Computed values

rhombohedral Ga3B2P3Sb2 (R3m) by r²SCAN+SOC -> energy of formation 0.0 eV/atom
Hf4SnS10 (C2/m), sheet, 1 layer by rev-vdW-DF2 -> energy of formation -1.4 eV/atom
rhombohedral Hf2Ti5N7 (R-3m) by PBEsol -> energy of formation -1.9 eV/atom
Hf2ZrNbS8 (Pm) by rev-vdW-DF2 (remark: doubtful: it includes the strain energy of another functional's geometry) -> energy of formation -1.6 eV/atom
tetragonal CaIr4Zn8 (I4/mmm) by PET-OMat-S (machine-learned potential) -> energy of formation -0.3 eV/atom
Ba7PbSi4O16 (Pm) by WC (remark: doubtful: it includes the strain energy of another functional's geometry) -> energy of formation -3.0 eV/atom
Zn3V2O8 (Cmce) by r2SCAN -> energy of formation -2.2 eV/atom
tetragonal ZrGaSe (P4/nmm) by LDA (remark: doubtful: it includes the strain energy of another functional's geometry) -> energy of formation -1.0 eV/atom